Calculated properties

With HSE06, we obtain for Ba3Ca(11-20) surface in P-6m2, no. 187 (6.3 Å thin film) (remark: doubtful: it includes the strain energy of another functional's geometry) a γ_surf of 0.3 J/m^2.
With HSE06, we obtain for V2ZnN(11-20) surface in R-3m, no. 166 (7.1 Å thin film) (remark: doubtful: it includes the strain energy of another functional's geometry) a γ_surf of 2.3 J/m^2.
With HSE12s, we obtain for Ag4CuIn3(11-20) surface in P3m1, no. 156 (7.7 Å thin film) (remark: doubtful: it includes the strain energy of another functional's geometry) a γ_surf of 0.6 J/m^2.
Calculations on the (0001) surface of Mg4Au2Sn in R-3m (7.7 Å film) with MS-PBEl yield a γ_surf of 0.8 J/m^2.
Calculations on Mg3AuAg2(110) surface in P4/mmm, no. 123 (9.3 Å thin film) with PET-OMAD-S (machine-learned potential) yield a γ_surf of 0.9 J/m^2.
With HSEsol, we obtain for TiAgZnIn(110) surface in P4mm, no. 99 (8.4 Å thin film) (remark: doubtful: it includes the strain energy of another functional's geometry) a γ_surf of 1.4 J/m^2.
With r2SCAN, we obtain for the (11-20) surface of Ti2InS in R3m (6.7 Å film) (remark: doubtful: it includes the strain energy of another functional's geometry) a γ_surf of 1.2 J/m^2.
With vdW-DF-cx, we obtain for Ti3W(001) surface in Cmcm, no. 63 (8.8 Å thin film) (remark: doubtful: it includes the strain energy of another functional's geometry) a γ_surf of 2.3 J/m^2.
Calculations on Zr2Ti2N3(001) surface in C2/m, no. 12 (10.2 Å thin film) with r2SCAN+SOC (remark: doubtful: it includes the strain energy of another functional's geometry) yield a γ_surf of 2.1 J/m^2.
Calculations on SrSnS2(100) surface in P21/m, no. 11 (4.2 Å thin film) with SevenNet-l3i5 (machine-learned potential) yield a γ_surf of 0.4 J/m^2.
Calculations on Ga5PAs2Sb2(100) surface in I-4m2, no. 119 (8.2 Å thin film) with r2SCAN yield a γ_surf of 0.6 J/m^2.
With r2SCAN, we obtain for BaAu2Si(110) surface in I41/amd, no. 141 (3.8 Å thin film) a γ_surf of 0.7 J/m^2.
Calculations on V3B2(101) surface in P4/mbm, no. 127 (9.2 Å thin film) with HSE06 (remark: doubtful: it includes the strain energy of another functional's geometry) yield a γ_surf of 4.3 J/m^2.
Calculations on the (11-20) surface of LuCuO2 in R-3m (6.8 Å film) with MS1 (remark: doubtful: it includes the strain energy of another functional's geometry) yield a γ_surf of 1.0 J/m^2.
With PET-MAD-S 1.6 (machine-learned potential), we obtain for Mg4PtPdGe2(11-20) surface in P-6m2, no. 187 (4.4 Å thin film) a γ_surf of 1.0 J/m^2.
With PET-OMat-S (machine-learned potential), we obtain for YZn2Sn2(001) surface in Cmcm, no. 63 (6.5 Å thin film) a γ_surf of 0.8 J/m^2.